DFT results

crystal; case; method; remark; largest harmonic wavenumber of the guest species with the host immobilized [1/cm]; ω_harm of the guest (2nd highest mode, fixed host) [1/cm]; 3rd highest harmonic normal-mode frequency of the gas species with the glass network fixed [1/cm]; 4th highest guest harmonic frequency in the frozen-host approximation [1/cm]; 5th highest guest harmonic frequency in the frozen-host approximation [1/cm]; 6th highest guest harmonic frequency in the frozen-host approximation [1/cm]
amorphous SiO2 of low density; one HCl molecule, at one cell's lowest site, centred 3.22 Å from the nearest atom of the undisturbed glass, closest contact H to O 1.97 Å, at rest; r2SCAN+rVV10; the glass is a bond-switching model; 2760; 440; 300; 100; 60; 30